DFT results

We ran r²SCAN on tetragonal Hf₃GeO₈ in I-42m and found that its mean atomic volume is 10.8 Å3/atom.
When orthorhombic RbHoCdSe₃ in Cmcm is calculated with r2SCAN+rVV10 (remark: 4f moments left out), the magnetic moment is 0.00 μ_B/atom.
When the (110) face of tetragonal double perovskite Sr₂GaSbO₆ is calculated with r2SCAN+rVV10, the γ_surf is 1.56 J/m².
When the (101) face of orthorhombic Ba₂CoO₄ in Pnma is calculated with r²SCAN, the γ_surf is 0.74 J/m².
We ran r2SCAN, against HSE06's band edges on a Hᵢ center in cubic In₄SnSe₄ in Pa-3 and found that its formation energy of interstitial H⁺ with the Fermi level at the valence band maximum is 0.24 eV.
When white P in P-1 is calculated with DD-r2SCANH, the theoretical Eg is 4.37 eV. In experiments on it, the band gap is 1.9 eV (fibrous red phosphorus).
When the (121) surface of Cr4Al in I4/m is calculated with BEEF-vdW, on RPBE's structures, the energy of adsorption Ead of hydrogen at the BEEF-vdW level is -0.76 eV, the energy of adsorption Ead of nitrogen at the BEEF-vdW level is -1.46 eV and the difference in adsorption energies ΔE_ads(H) − ΔE_ads(N) at the BEEF-vdW level is 0.69 eV.
We ran r²SCAN on orthorhombic Pd₅Cd₃ in Cmmm and found that its E_form is -0.39 eV per atom.
When orthorhombic Hf₂Al₃ in Fdd2 is calculated with r²SCAN, the calculated density is 8.12 g/cc, the formation energy with respect to competing phases is 20 meV per atom, the E_coh is 5.22 eV per atom and the DOS at the Fermi level is 0.45 per eV per atom. Measurements on Hf2Al3 (Fdd2) find a density of 8.036 g/cm³ (X-ray).
When the (111) surface of CuMg17Zn9O27 in Cm is calculated with r²SCAN, the γ_surf is 1.68 J/m².
We ran HSEsol on tetragonal FeIn₃₁O₃₂ in I4mm (remark: the magnetic order is undecided) and found that its magnetic moment is 0.08 μ_B/atom.
We ran r²SCAN on triclinic Y₁₆Bi₁₅CoO₄₈ in P1 (remark: the magnetic order is undecided) and found that its magnetic moment is 0.05 μ_B/atom.
When cubic Sr₂₄HfSn₃O₃₂ in Pm-3m is calculated with r2SCANh, the E_form is -2.88 eV per atom.
We ran r2SCAN+rVV10 on cubic Ba₄Nb₆O₁₉ in I23 and found that its mean atomic volume is 15.1 Å3/atom.
We ran r2SCAN+rVV10 on rhombohedral Sc₆IrO₁₂ in R-3 and found that its calculated density is 5.10 g/cc, its formation energy with respect to competing phases is -2 meV per atom and its E_coh is 6.76 eV per atom.
When trigonal SrZrTeO₆ in P312 is calculated with r2SCAN+rVV10, the magnetic moment is 0.00 μ_B/atom.